First-principles data

monoclinic La5V2O12 (space group #5); r2SCAN+U; crystallographic density Dx 5.73 g/cc; energy relative to competing phases 26 meV atom⁻¹
orthorhombic ScZr2N3 (space group #71); phonons alone in r2SCAN, at 300 K; r2SCAN electron mean free path at 300 K 7.8 nm
monoclinic PbTi3O7 (space group #11), (001) face; DFT-r2SCAN; surface energy per unit area 0.64 J m⁻²
cubic Rh2Zr2O7 (space group #227); DFT-r2SCAN; ion-clamped dielectric constant (r²SCAN) 7.33
monoclinic Na4CdP2 (space group #9); DFT-r2SCAN; crystallographic density Dx 2.98 g/cc; energy relative to competing phases 15 meV atom⁻¹; E_coh per atom 2.18 eV atom⁻¹
hexagonal HfSnS2 (space group #194); Meep, on r2SCAN+rVV10; dense-line contrast of the mask 97.1 %; reticle-induced offset in best focus between two pitches 5.3 nm
tetragonal Cs2AuH2I (space group #123), carriers: electrons, per-atom: 0.1; DFT-r2SCAN; SC transition temperature (r2SCAN, electron-doped, 0.1 e⁻/atom) 0.0 K; superconducting critical temperature Tc at an electron doping of 0.1 per atom (anisotropic theory, r2SCAN) 0.0 K; r2SCAN electron-phonon coupling constant λ at a doping of 0.1 electrons per atom 0.23; r2SCAN logarithmically averaged phonon energy ħω_log with 0.1 added electrons per atom 5.7 meV
orthorhombic MnSnN2 (space group #33); DFT-r2SCAN; volume per atom 14.1 Å³ per atom
trigonal Hf3TeSe5 (space group #157), (10-10) face; r2SCAN+rVV10; surface energy per unit area 0.90 J m⁻²
rhombohedral MoRu3Ge3Si (space group #146); DFT-r2SCAN; crystallographic density Dx 9.42 g/cc; energy relative to competing phases 111 meV atom⁻¹; E_coh per atom 5.36 eV atom⁻¹; N(EF) 0.68 per eV per atom
CuAu-ordered Ga0.5Al0.5N, temperature: 300, grain: 20; Boltzmann equation in PET-MAD, on a structure that the potential relaxed and DFT didn't; average phonon thermal conductivity at 300 K from Boltzmann transport with an ML potential 139.55 W m-1 K-1; lattice thermal conductivity along the most conductive direction at 300 K from the Boltzmann transport equation with a machine-learned potential 150.03 W m-1 K-1; lattice contribution to the thermal conductivity at 300 K, minimized over direction (Boltzmann equation, ML interatomic potential) 118.58 W m-1 K-1; max-to-min anisotropy ratio of the phonon thermal conductivity at 300 K from BTE calculations with a machine-learned force field 1.27; mean phonon thermal conductivity κph at 300 K for isotopically pure material (Boltzmann transport, machine-learned force field) 149.12 W m-1 K-1; average phonon linewidth as a percentage of frequency at 300 K from a BTE calculation with a machine learning potential (MLP) 0.30 %
orthorhombic Cs3Ti2O2Br7 (space group #63); r2SCAN with independent particles and HSE06's gap, at long wavelengths; independent-particle birefringence Δn in the long-wavelength limit 0.087; index of refraction n(λ → ∞) at the independent-particle level 1.84